the reaction Rh(acac)(CO)2* → Rh(acac)(CO)* + CO* on Rh(111) precovered with 1.3 acac per nm², 1.57 nm² cell, acac: acetylacetonate | rev-vdW-DF2 (remark: this method missed its lab check on clean surfaces' barriers) | E_a from the adsorbed reactant: 0.49 eV | E_TS relative to the gas-phase reactant: -2.72 eV | ΔΔE_TS (covered − clean, each vs. gas phase): 0.31 eV
surface reaction Al(C2H5)3Br_ads → Al(C2H5)2Br_ads + C2H5_ads at the Al/Sc-terminated (111) surface of Al3Sc | RPBE//rev-vdW-DF2 (remark: DFT didn't follow the whole path) | E_a from the adsorbed reactant: 0.44 eV
splitting of chemisorbed SiBrI2 into adsorbed SiI2 and a bromine adatom on Si-terminated NbSi2(10-12) | optB88-vdW//rev-vdW-DF2 (remark: the same calculation in rev-vdW-DF2 missed its lab check) | E_a from the adsorbed reactant: 0.30 eV
surface dissociation step H2O2(ad) → 2 OH(ad) on iridium(111) | RPBE//rev-vdW-DF2 | E_a from the adsorbed reactant: 0.14 eV | E_TS relative to the gas-phase reactant: 0.07 eV
loss of one H atom from adsorbed CH3CHCHCH2 to the Ru(10-11) surface, leaving CH2CHCHCH2* and H* | RPBE//rev-vdW-DF2 | E_a from the adsorbed reactant: 0.44 eV
*SiCl2I → *SiCl2 + *I on C54-TiSi2(111) (Si-terminated) | r²SCAN+rVV10//rev-vdW-DF2 (remark: the same calculation in rev-vdW-DF2 missed its lab check) | E_a from the adsorbed reactant: 0.08 eV
CH2CO* → CH2* + CO* on Mo(321) | optB88-vdW//rev-vdW-DF2 (remark: the same calculation in rev-vdW-DF2 missed its lab check) | E_a from the adsorbed reactant: 0.80 eV | E_TS relative to the gas-phase reactant: -2.06 eV
CH3N(CH2)CH3* → N(CH3)2* + CH2* step on the Al-terminated (110) facet of γ-TiAl | rev-vdW-DF2 (remark: this method missed its lab check) | E_a from the adsorbed reactant: 0.79 eV
CH3N(CH)CH3* → CH3N(C)CH3* + H* on Al/Ni-terminated NiAl(110) | r²SCAN+rVV10//rev-vdW-DF2 (remark: the same calculation in rev-vdW-DF2 missed its lab check) | E_a from the adsorbed reactant: 0.73 eV
Mo(NH2)F* dissociation to MoF* + NH2* on β-Mo2N(001) (Mo/N termination) | RPBE//rev-vdW-DF2 | E_a from the adsorbed reactant: 0.87 eV
the reaction Ta(HCl)(NH2)Cl* → Ta(NH2)Cl* + HCl* on N-terminated ε-TaN(10-11) | RPBE//rev-vdW-DF2 (remark: a reactant or product has no intact minimum; further bonds break past the saddle) | E_a from the adsorbed reactant: 0.40 eV
reaction Al(N(CH3)2)2(Cp)* → Al(N(CH3)2)(Cp)* + N(CH3)2* on Al-terminated Al3Ti(110) | RPBE//rev-vdW-DF2 | E_a from the adsorbed reactant: 0.36 eV | E_TS relative to the gas-phase reactant: -0.38 eV